PBEsol gives manganese diffusion along the (11-21)[1-100] symmetric tilt grain boundary in hexagonal close-packed ruthenium (remark: the same calculation in r2SCAN missed its lab check) a migration energy of the Mn–vacancy pair on Ru sites along [1-100] of 1.28 eV and a migration energy of the Mn–vacancy pair on Ru sites along [11-2-6] of 1.28 eV.